At the hybrid DFT (HSE06) level, a substitutional Na impurity at the Si site (NaSi) in zinc-blende Ge₀.₅Si₀.₅ (remark: not converged with the cell's size) shows a (+1/0) CTL above the VBM of 0.35 eV, a (+1/0) CTL below the CBM of 0.74 eV, a (0/−2) CTL above the VBM of 0.74 eV and a (0/−2) CTL below the CBM of 0.35 eV.
At the DD-r2SCAN level, a substitutional Re impurity at the Zr site (ReZr) in monoclinic zirconia [P2₁/c] (lowest-energy configuration for each charge state) (remark: not checked against measurements) shows a (+2/+1) CTL above the VBM of 2.23 eV, a ∂(ε(+2/+1) − E_VBM)/∂P of 1 meV/GPa and a ∂(E_CBM − ε(+2/+1))/∂P of 1 meV/GPa.
At the hybrid DFT (HSE06) level, a substitutional Ru impurity at the Li site (RuLi) in ferroelectric lithium niobate (remark: less sure for a partly filled d or f shell; the carriers may be the host's own; a charge may not be stable; the host's gap is unsure) shows a (+6/+5) CTL above the VBM of 0.46 eV and a (+6/+5) CTL below the CBM of 4.77 eV.
According to hybrid DFT (HSE06), a substitutional Se impurity at the O site (SeO) in cubic yttrium oxide (remark: an unsure finite-size correction; the carriers may be the host's own; a charge may not be stable; the host's gap may be too narrow) has a (+6/+4) CTL above the VBM of 0.71 eV and a (+6/+4) CTL below the CBM of 4.94 eV.
At the DD-r2SCAN level, a substitutional Mn impurity at the Si site (MnSi) in sinoite (disilicon dinitride oxide) (lowest-energy configuration for each charge state) (remark: not checked against measurements) shows a (0/−1) CTL above the VBM of 2.66 eV, a ∂(ε(0/-1) − E_VBM)/∂P of 40 meV/GPa and a ∂(E_CBM − ε(0/-1))/∂P of 23 meV/GPa.
According to G0W0 from r2SCAN + r2SCAN relaxation energies, Sn on Ca's site in CaF2 [Fm-3m] (remark: the host's gap may be too narrow; not converged with the cell's size; not checked against measurements) has a (+2/0) CTL above the VBM of 5.39 eV and a (0/−2) CTL above the VBM of 9.83 eV.
According to hybrid DFT (HSE06), a nitrogen–silicon divacancy (VN–VSi) in β-silicon nitride (N site type: 3 × Si at mean 1.73 Å, spin polarization 1 μB at q = 0 and 0 μB at q = -1, metastable minimum used for q = -1) has a (0/−1) CTL above the VBM of 1.67 eV and a (0/−1) CTL below the CBM of 4.10 eV.
According to DD-r2SCAN, a N vacancy defect (VN) in aluminum nitride (AlN) (spin magnetic moments of 1 and 0 μB in charge states +2 and +1, respectively) has a (+2/+1) CTL above the VBM of 1.54 eV and a (+2/+1) CTL below the CBM of 5.11 eV.